First-principles data

SnI2, isolated sheet
functional: PBEsol
average nearest-neighbour interatomic distance: 3.163 Å
geometric thickness (center to center of the outermost atoms): 3.684 Å
length of lattice vector a: 4.455 Å
mean distance between the tin site and the 6 closest atoms: 3.163 Å